formula & space group & system & theory & result \\
\hline
PF4Br & P4/nmm & keeping the PF4I lattice & HSE06@PBE & calculated E_gap 3.61 eV \\
ScTaCl8 & P2 & +2.25% shear strain between [010] and [100] & r2SCANh & calculated minimum direct band gap 3.119 eV \\
GeSi9C2 & Cm & - & PET-OMAD-S (machine-learned potential) & formation energy from the elements 0.16 eV atom⁻¹ \\
Na9Pb4 & Cmcm & - & DFT-PBEsol & atomic volume 29.1 Å3/atom \\